Computed values

At the PBE level, S incorporated on the As sublattice (S_As) (next to 1 Ga and 3 In) in trigonal InGa2PAs2 (P3m1, trigonal) (25% S-doped) shows a length of lattice vector a of 4.110 Å, a unit cell dimension c of 10.20 Å, an avg. dopant–NN distance (4 neighbors) of 2.602 Å and a relative change in volume per atom of 0.776 %. According to PBE, triclinic Ga5AlP6 (P1, triclinic) has a length of lattice vector a of 3.894 Å, a unit-cell edge length b of 6.742 Å and a unit cell dimension c of 10.30 Å. According to PBE+D3(BJ), Zn incorporated on the Al sublattice (Zn_Al) (site 1 of 4) in trigonal Al4Se3S (P3m1, trigonal) (site fraction 1/16) has a length of lattice vector a of 3.708 Å, a unit cell dimension c of 15.80 Å, an avg. dopant–NN distance (4 neighbors) of 2.411 Å and a relative change in volume per atom of -0.924 %. According to PBE, Cd2SSe (Pm) has a length of lattice vector a of 6.986 Å, a unit-cell edge length b of 4.287 Å and a unit cell dimension c of 14.87 Å.